Simulation summary

Calculations on an anatase cell of 12 TiO₂ units in which aluminum replaces 4 of the titanium atoms and 2 oxygen atoms are missing (single SQS, zero stress, space group P1, ideal anatase axes with a ≤ b, single domain at 0 K and constant strain) with PBEsol (remark: the same calculation in r2SCAN+rVV10 missed its lab check) yield an orientationally averaged static dielectric constant of 16.0, a static k-value in the a direction of 15.8, a static permittivity εb of 16.7 and a zero-frequency relative permittivity for E ∥ c of 15.5.
With r2SCAN, we obtain for H replacing O in amorphous HfO₂ between platinum (111) electrodes (d = 1.9 Å from the electrode's outermost plane, interface 1, 2 Hf + 1 Pt coordination, 9.9×10¹³ cm^-2) (remark: one site in one model; the defect moves or rebonds away from this site) a Bader electrons gained by the electrode from the defect of 1.40, a d(H–O), shortest bond of the H atom of 0.990 angstrom and a Bader effective charge of the H atom (negative = electrons gained) of 0.54 e.
Calculations on W(C₂H₅)F₂_ads on tungsten (110) with rev-vdW-DF2 yield a d_min(W_ads-W_surf) of 2.54 angstrom, a nearest-neighbour C_ads–W_surf distance of 2.39 angstrom, a nearest-neighbour H_ads–W_surf distance of 1.97 angstrom, a nearest-neighbour F_ads–W_surf distance of 2.09 angstrom, a d_W–C of the adsorbed species of 2.18 angstrom and a d_C–H of the adsorbed species of 1.18 angstrom.
With r2SCAN+rVV10, we obtain for the reaction O-H* + B2H6 → O-B2H5* + H2 on dried amorphous SiO2, with strained, exposed Si and 1.4 free OH per nm² (1.45 nm² cell) (remark: this method missed its lab check on barriers; one patch of a glass that a learned potential made; other bonds change too; the slab has a lower form) an activation energy from the adsorbed state of 1.08 eV and a transition-state energy referenced to the reactants at infinite separation of 0.69 eV.